DFT results

| compound | space group | method | elongation of the equilibrium shape | flatness of the equilibrium shape | mean surface energy of the equilibrium shape [J/m²] | formation energy of a 5 nm particle [eV per atom] | sphericity of the equilibrium shape |
|---|---|---|---|---|---|---|---|
| MgZrNi4 | F-43m | r²SCAN | 1 | 1 | 2.135 | -0.170 | 0.98 |